Calculated properties

Calculations on GaLa2Pd (110) (space group P4/mmm) (5.1 Å film) with HSE (remark: doubtful: it includes the strain energy of another functional's geometry) yield a surface energy σ of 0.76 J/m².